Simulation summary

Crystal	Symmetry	Functional	Largest second-harmonic d coefficient for all-parallel polarisations at a fundamental wavelength of 1064 nm [pm/V]	Kurtz–Perry effective NLO coefficient d_KP at a fundamental wavelength of 1064 nm [pm/V]	d_eff²/n³ for phase-matched SHG at 1064 nm [pm²/V²]	Largest phase-matchable effective SHG coefficient at 1064 nm [pm/V]
Ca3SrN2Br2	Pm	at 1064 nm, r²SCAN carried to HSE06's gap by Miller's rule	3.47	2.23	0.00	0.00
SnHPO3	Cc	at 1064 nm, r²SCAN carried to HSE06's gap by Miller's rule	2.26	1.68	0.488	1.76